Calculated properties

At the DFT (r2SCAN) level, orthorhombic Ag2Au6Ca3Sr in F222 (remark: doubtful: the cell and its end members may not have kept one structure) shows a mixing energy relative to Sr2Au3Ag and Ca2Au3Ag in the Fmmm structure of 6.164 meV atom⁻¹.